CdGdCsSe₃ in Cmcm, no. 63, gap: own, wavelength: 193, period: 100, width: 30, height: 150 / r²SCAN, with independent particles / index of refraction of the film at 193 nm: 1.94 / imaginary part of the film's refractive index at 193 nm: 1.58
Ti₃Ba₃O₈ in Cmcm, no. 63, gap: HSE06, wavelength: 193, period: 100, width: 30, height: 150 / r²SCAN, with independent particles / index of refraction of the film at 193 nm: 2.03 / imaginary part of the film's refractive index at 193 nm: 0.87
Pd₆S in P2₁/c, no. 14, gap: HSE06, wavelength: 193, period: 100, width: 30, height: 150 / r²SCAN, with independent particles / index of refraction of the film at 193 nm: 1.28 / imaginary part of the film's refractive index at 193 nm: 1.25